Computed values

HSE06 hybrid DFT gives a neutral Y vacancy (next to 2 Al and 5 Ga) in Y4Ga3Al (Pmm2) (32-atom cell, from the pure elements) (remark: doubtful: it includes the strain energy of another functional's geometry) a ΔEf of 3.66 eV.
N12 predicts that a neutral vacant barium site in LiBaOH (P4/nmm) (pure-element reservoirs, 32-atom supercell) (remark: doubtful: it includes the strain energy of another functional's geometry) has a ΔEf of 6.34 eV.
r2SCAN meta-GGA predicts that a neutral silver-on-germanium antisite in AuAg2GeSe4 (I-4) (pure-element reservoirs, 32-atom supercell) has a ΔEf of 1.76 eV.
r2SCAN meta-GGA predicts that a neutral vacant nitrogen site (next to 2 Ca, 3 Hf and 1 Sc) in CaScHf2N4 (Imma) (pure-element reservoirs, 32-atom supercell) (remark: doubtful) has a ΔEf of 4.45 eV.
TM gives a neutral vacant manganese site (site 1 of 2) in Cs2Mn3Se4 (Ibam) (pure-element reservoirs, 36-atom supercell) (remark: not the ground state; doubtful: it includes the strain energy of another functional's geometry) a ΔEf of 2.86 eV.
HSE06 hybrid DFT gives a neutral Sn vacancy in Mg7InSn2 (I4/mmm) (30-atom cell, from the pure elements) (remark: doubtful: it includes the strain energy of another functional's geometry) a ΔEf of 1.97 eV.
r2SCAN+D3(BJ)-ATM gives a neutral zinc-on-aluminum antisite (site 2 of 2) in ZnAl2SnO6 (R3) (pure-element reservoirs, 40-atom supercell) a ΔEf of 6.31 eV.
GGA-PBEsol predicts that a neutral hafnium-on-tantalum antisite (site 1 of 2) in HfZr3Ta2N6 (Cm) (pure-element reservoirs, 36-atom supercell) has a ΔEf of -1.19 eV.
r2SCAN meta-GGA gives a neutral vacant nitrogen site in Ga2NAs (R3m) (pure-element reservoirs, 28-atom supercell) a ΔEf of 0.50 eV.
PET-OMat-S (machine-learned potential) predicts that a neutral vacant cobalt site (next to 5 Co, 4 Mn and 3 Ni) in Mn2Fe3Co4Ni3 (Cm) (pure-element reservoirs, 36-atom supercell) has a ΔEf of 1.72 eV.
r2SCAN meta-GGA gives a neutral vacant rubidium site (16-fold site) in Rb2NiAs2 (Cmcm) (pure-element reservoirs, 30-atom supercell) a ΔEf of 1.06 eV.
GGA-PBEsol predicts that a neutral nitrogen interstitial defect in Ag7Cu (Fm-3m) (pure-element reservoirs, 32-atom supercell) (remark: doubtful) has a ΔEf of 2.78 eV.
GGA-PBEsol predicts that a neutral native selenium interstitial in Y8P3Se4S (R-3m) (pure-element reservoirs, 32-atom supercell) has a ΔEf of 2.72 eV.
r2SCAN meta-GGA predicts that a neutral vacant oxygen site (site 2 of 3) in La6NO5 (C2/m) (pure-element reservoirs, 36-atom supercell) has a ΔEf of 6.89 eV.
vdW-DF-C09 predicts that a neutral vacant hafnium site in Hf2ZrFe9 (R-3m) (pure-element reservoirs, 36-atom supercell) (remark: doubtful: it includes the strain energy of another functional's geometry) has a ΔEf of 4.47 eV.
rMS-RPBEl gives a neutral vacant molybdenum site in HfTa2MoC4 (I-4m2) (pure-element reservoirs, 32-atom supercell) (remark: doubtful: it includes the strain energy of another functional's geometry) a ΔEf of 2.91 eV.
GGA-PBEsol predicts that a neutral vacant barium site in CsBa2Nb3O10 (P4/mmm) (pure-element reservoirs, 32-atom supercell) has a ΔEf of 9.29 eV.
PET-MAD-S 1.6 (machine-learned potential) gives a neutral H interstitial in ZrRh5P (P4/mmm) (28-atom cell, from the pure elements) a ΔEf of -0.21 eV.
r2SCAN+SOC gives a neutral W vacancy (next to 2 Ge and 8 Si) in W3MoGeSi7 (Imm2) (36-atom cell, from the pure elements) (remark: doubtful: it includes the strain energy of another functional's geometry) a ΔEf of 2.90 eV.
MACE-MPA-0 (machine-learned potential) predicts that a neutral vacant lead site (site 1 of 6) in Pb6SnSe4Te3 (Cm) (pure-element reservoirs, 42-atom supercell) has a ΔEf of 1.25 eV.
r2SCAN+rVV10 gives a neutral sulfur-on-tellurium antisite (site 6 of 6) in WMoSTe3 (P3m1) (pure-element reservoirs, 48-atom supercell) a ΔEf of -1.17 eV.
BEEF-vdW gives a neutral Ta-on-Ti antisite in Ti2Ta4Nb (P-1) (35-atom cell, from the pure elements) (remark: doubtful: it includes the strain energy of another functional's geometry) a ΔEf of 0.00 eV.
PET-OMat-S+D3(BJ) (machine-learned potential) predicts that a neutral Se-on-S antisite (site 5 of 6) in HgZn3S3Se (R3m) (48-atom cell, from the pure elements) has a ΔEf of 0.38 eV.
HSE06 hybrid DFT predicts that a neutral vacant rhodium site in ZrIrRhIn (I-4m2) (pure-element reservoirs, 32-atom supercell) (remark: doubtful: it includes the strain energy of another functional's geometry) has a ΔEf of 2.26 eV.
SevenNet-0 (machine-learned potential) gives a neutral vacant cobalt site (site 1 of 2) in Hf4IrCo3 (R-3m) (pure-element reservoirs, 32-atom supercell) a ΔEf of 1.12 eV.
r2SCAN+SOC gives a neutral vacant cadmium site in Ag2CdGeS4 (I-42m) (pure-element reservoirs, 32-atom supercell) (remark: doubtful: it includes the strain energy of another functional's geometry) a ΔEf of 3.01 eV.
PET-OMAD-S+D3(BJ) (machine-learned potential) predicts that a neutral sulfur-on-molybdenum antisite in a sheet of WMoS4 (pure-element reservoirs, 24-atom supercell) has a ΔEf of 5.31 eV.
HSE06 hybrid DFT predicts that a neutral vacant potassium site in KSO4 (P-1) (pure-element reservoirs, 24-atom supercell) (remark: doubtful: it includes the strain energy of another functional's geometry) has a ΔEf of 5.93 eV.
HSE06 hybrid DFT predicts that a neutral indium-on-phosphorus antisite (next to 4 Ga) in InGa3P3Sb (Pm) (pure-element reservoirs, 32-atom supercell) (remark: doubtful: it includes the strain energy of another functional's geometry) has a ΔEf of 2.20 eV.
PET-OMAD-S (machine-learned potential) predicts that a neutral Te vacancy in HfSnS2Te2 (P-3m1) (24-atom cell, from the pure elements) (remark: doubtful: it includes the strain energy of another functional's geometry) has a ΔEf of 2.84 eV.
HSE06 hybrid DFT predicts that a neutral aluminum-on-iron antisite (next to 2 Al and 12 Fe) in Fe8Al (I4/mmm) (Al-rich limit, 27-atom supercell) (remark: doubtful: it includes the strain energy of another functional's geometry) has a ΔEf of -0.37 eV.
r2SCAN+rVV10 gives a neutral cobalt-on-scandium antisite in ScZrCoGe2 (C2/m) (pure-element reservoirs, 30-atom supercell) (remark: doubtful: it includes the strain energy of another functional's geometry) a ΔEf of 3.06 eV.